RPBE//r2SCAN+rVV10 gives the reaction La(OCH3)2* + F* → La vacancy + LaF(OCH3)2(g) at a top La atom (originally bonded to 9 F) on LaF3 (0001) surface (1.33 nm² cell) (remark: not checked against measurements) an energy change on desorption of the etch product of 2.84 eV.